First-principles data

| Formula | Symmetry | Functional | K0 [GPa] |
|---|---|---|---|
| ordered ZnGeAs1.5P0.5 | C2, no. 5 | DFT-r2SCAN | 73 |
| Ba3MoN3 | P63/m | r2SCAN+rVV10 | 46 |
| Zr8Rh3Cu | P4/mmm, no. 123 | DFT-r2SCAN | 133 |
| Nb2Ir2Au | P4/mbm, no. 127 | DFT-r2SCAN | 229 |
| Y2Pt8As | Amm2 | DFT-r2SCAN | 167 |
| AgNiAuF6 | P-31c, no. 163 | r2SCAN+U | 55 |
| MoCr2C | Cmcm | DFT-r2SCAN | 321 |
| Sc2PtIn8 | P4/mmm | DFT-r2SCAN | 73 |
| MgGa2SiAs4 | I-42m | DFT-r2SCAN | 69 |
| V4Si2C | Pbam, no. 55 | DFT-r2SCAN | 207 |
| C8H14K2O12 | P2_1/c, no. 14 | r2SCAN+rVV10 | 22 |
| ScZrAl4 | F-43m, no. 216 | DFT-r2SCAN | 109 |
| HfMoP | P-62m, no. 189 | DFT-r2SCAN | 216 |
| Sc6NiAl2 | P-62m | DFT-r2SCAN | 74 |
| Ca(VO)2(PO4)2 | Fdd2, no. 43 | r2SCAN+U | 124 |
| Ir2PdZn9 | P4/mmm, no. 123 | DFT-r2SCAN | 153 |